Simulation summary

trigonal Ca2H3I (space group P-3m1)
functional: r²SCAN with spin–orbit coupling
r2SCAN band gap with spin-orbit coupling: 1.97 eV